Computed values

A complex of substitutional Cl on the Se site and substitutional Mo on the W site in 2H-WSe2 (2H, expt. lattice constants, q = +1, Cs defect symmetry) was studied in RPBE, where its average Cl–W bond length over 2 bonds to the defect Cl equals 2.471 angstrom.
Within r²SCAN+rVV10, t-phase HfO2 (P42/nmc) with 6.25% Gd (cation-site basis) and 1.56% compensating O vacancies (O-site basis) (film constrained in plane to the (001) net of the polar phase, biaxially strained by 0%, own lowest-energy orientation, alloy modeled by one Hf30Gd2O63 SQS) (remark: not checked against measurements; the tetragonal cell is distorted, and is tetragonal only on average) is found to have a second-longest pseudocubic lattice parameter of 5.099 angstrom.